Calculated properties

cubic Laves phase HfCo2; vdW-DF3-opt2; spin moment of Hf: 0.05 μB; spin moment of Co: 0.33 μB
C15 HfZn2 in Fd-3m; r²SCAN+D4; spin moment of Hf: 0.60 μB
CsCl-type HfCo; PBEsol; spin moment of Hf: 0.03 μB; spin moment of Co: 0.61 μB
C14 HfMn2 in P63/mmc; B3LYP; spin moment of Hf: 0.32 μB; spin moment of Mn: 3.88 μB